crystal & case & theory & remark & log₁₀(r(TiSi2(001))/r(HfO2)), T = 150 °C & log₁₀(r(TiSi2(001))/r(HfO2)), T = 250 °C & log₁₀(r(TiSi2(001))/r(HfO2)), T = 350 °C \\
\hline
TiSi2(001) (C54, bare) vs. HfO2 (amorphous, 6.7 OH/nm²) & initial uptake of tetrakis(dimethylamido)hafnium after the inhibitor pyridine (100 Pa; a full layer wherever it stays), precursor at 10 Pa & transition-state theory on optB88-vdW//r2SCAN+rVV10 (no better than guessing on published processes) & r2SCAN+rVV10 missed its lab check on sticking probabilities; first steps on ideal surfaces, not a film's selectivity; one patch of a glass that a learned potential made; the slab has a lower form; this approach missed its lab check on selectivity; uptake on TiSi2(001) is rough & -29.3 & -25.8 & -23.4 \\